First-principles data

1. anatase TiO2, phosphorus-on-titanium substitution (P_Ti): DD-RSH-CAM (remark: this method missed its lab check on levels) zero-phonon transition energy for hole capture by the q = 0 defect 4.26 eV, Franck–Condon shift for hole capture at charge 0 0.91 eV, average phonon energy for hole capture in charge state 0 89 meV, S (Huang–Rhys, lower bound) for h⁺ capture at q = 0 10.3, classical barrier ΔEb for non-radiative hole capture in the 0 charge state 3.07 eV, emission peak energy for radiative hole capture in charge state 0 3.34 eV
2. m-HfO2, rhodium-on-hafnium substitution (Rh_Hf): HSE06 hybrid DFT zero-phonon line (ZPL) for electron capture at q = 0 3.90 eV, Franck–Condon relaxation energy on electron trapping by the 0 charge state 0.87 eV, avg. phonon energy (e⁻ capture at q = 0) 68 meV, lower bound on the Huang–Rhys factor S for electron capture in charge state 0 12.8, classical barrier for electron capture by multiphonon emission at a center of charge 0 2.65 eV, luminescence peak if a centre of charge 0 captures an electron radiatively 3.03 eV
3. ZrO2 (Pca21), gold at an interstitial site (Au_i): r2SCAN with HSE06 band edges (remark: a lower state may be missing; the carriers may be the host's own; the guest may have taken a host atom's site) zero-phonon transition energy for hole capture by the q = -1 defect 2.91 eV, Franck–Condon shift for hole capture at charge -1 1.42 eV, emission FWHM at 300 K for hole capture in charge state -1 0.69 eV
4. α-Al2O3, chromium at an interstitial site (Cr_i): r2SCAN with HSE06 band edges (remark: a lower state may be missing; the guest may have taken a host atom's site; an unsure finite-size correction) zero-phonon line (ZPL) for electron capture at q = +3 4.24 eV, Franck–Condon relaxation energy on electron trapping by the +3 charge state 2.49 eV, full width at half maximum of the emission band at 300 K for electron capture at charge +3 0.95 eV